- Ba2AuBi4 (Amm2): DFT-PBE enthalpy of formation -0.58 eV/atom
- CaNiAs (P63/mmc): DFT-r2SCAN transparency bandwidth above the lowest plasmon energy 0.00 eV, width of the spectral range with hyperbolic behavior 0.34 eV, chroma C* 6, CIELAB lightness 70, a* (+ red, − green) 6, color coordinate b* 1
- NaMgHg2 (Fm-3m): DFT-r2SCAN phonon-limited resistivity at room temperature along the most conductive direction (r2SCAN) 12.84 μΩ-cm, resistivity ratio of the least conductive to the most conductive direction at the r2SCAN level 1, Ziman resistivity ρe-ph at T = 77 K (r²SCAN) 2.98 μΩ-cm, phonon-limited temperature coefficient of resistivity α (r2SCAN, 300 K) 0.34 % per K, Drude relaxation time at room temperature (r2SCAN) 5.9 fs, ħω_p (r²SCAN) 8.05 eV
- SeBr2Cl2 (P2/c): an independent-particle absorption spectrum (r2SCAN+rVV10, shifted to HSE06's gap) birefringence at 589 nm 0.647, n at 589 nm 2.75, calculated energy of the absorption threshold above the fundamental gap 0.06 eV
- CoRhAl2 (Fm-3m): DFT-r2SCAN enthalpy of formation -0.83 eV/atom
- Na4PtH4 (I4/m): r2SCAN+rVV10 enthalpy of formation -0.26 eV/atom
- MgS2 (R-3m): DFT-r2SCAN cell volume per atom 20.5 A^3/atom
- LiLaI2 (P-6m2): DFT-r2SCAN net magnetization 0.00 μB/atom